First-principles data

With RPBE//r²SCAN+rVV10, we obtain for the etch step (*O)3SiF + H2O(g) → (*O)2SiF(OH) + *OH (H2O breaking the Si-O back bond) on a-SiO<sub>2</sub> surface at a coverage of 4.1 F nm⁻² (at the Si that starts bonded to F at 1.56, O at 1.61, O at 1.62 and O at 1.64 Å, whose 1.62 Å bond breaks, 1.45 nm² cell) (remark: not checked against measurements; one patch of a glass that a learned potential made; one site of one small amorphous model; the surface is metastable, as it has a lower form) an E<sub>ads</sub> of the reactant (negative if bound) of 0.25 eV and a product energy minus the sum of the isolated reactant energies of -0.86 eV.